| crystal | functional | mean electron mass [m_e] |
|---|---|---|
| 2H-WSSe | DFT (r2SCAN) | 0.51 |